First-principles data

Ta₃W₄Cr in P4/mmm | r²SCAN | DOS near EF (about ±0.4 eV) 0.554 states/eV per atom
MgV₂O₄ in P3m1, substitutional Ti impurity at the vanadium site (site 6 of 6), 1 in every 12 substituted | r²SCAN | DOS near EF (about ±0.4 eV) 0.361 states/eV per atom | spin polarization near the Fermi level 99.63 % | net spin magnetic moment per cell 23 μB | maximum local spin moment 1.812 μB
Ti₃Ga in Pm3̄n, neutral missing Ti atom, calculated in a cell of 32 atoms | GGA-PBEsol | DOS near EF (about ±0.4 eV) 1.268 states/eV per atom
WRu₂Ir in Cmcm | r²SCAN+SOC | DOS near EF (about ±0.4 eV) 0.650 states/eV per atom
Sc4Ni2ZnGa in R-3m | r²SCAN+rVV10 | DOS near EF (about ±0.4 eV) 0.640 states/eV per atom
Ta₃MoS₆Se₂ in Imm2, neutral N interstitial, calculated in a cell of 24 atoms | HSE06+D3(BJ) | DOS near EF (about ±0.4 eV) 0.220 states/eV per atom
BaMg₂AgZn in I4mm | r²SCAN+SOC | DOS near EF (about ±0.4 eV) 0.630 states/eV per atom
Ba₂Au₄Zn₃Ga in P4̄m2 | HSE12s | DOS near EF (about ±0.4 eV) 0.411 states/eV per atom